At the r2SCAN+rVV10 level, the (11-20) facet of indium gallium selenide (InGa3Se4) in P3m1 shows a surface energy σ of 0.78 J m-2.